PbU2O2 (I4/mmm), (102) surface | DFT (r2SCAN) | surface energy: 0.9 J/m²
Ac4Mg3Cd5Al8 (#115), spin-orbit: if heavy | the Boltzmann equation for a metal (r²SCAN, scaled by Ziman's formula, with PBEsol's spin-orbit correction) | phonon-limited resistivity at 77 K by Ziman's formula in r2SCAN, with any correction for spin-orbit coupling: 2.83 μΩ cm
ErGa6 (P4/nbm), (212) surface | DFT (r2SCAN) | surface energy: 0.9 J/m²
Mn5Ti3GeO18 (#8) | PBEsol+U | static permittivity: 26